GaInSc$_2$ (P4/mmm, #123) | r2SCAN | average QTAIM charge of Sc 1.30 e | average QTAIM charge of In -1.15 e | average QTAIM charge of Ga -1.45 e
TlK$_4$F$_5$ (Immm, #71) | r2SCAN | average QTAIM charge of K 0.87 e | average QTAIM charge of Tl 0.81 e | average QTAIM charge of F -0.86 e